First-principles data

At the SCAN+rVV10 level, a neutral Te vacancy (next to 1 Mo and 2 Zr) in a sheet of ZrMo2Se4Te2 (27-atom cell) shows a density of states within about 0.4 eV of the Fermi level of 0.394 states/eV per atom.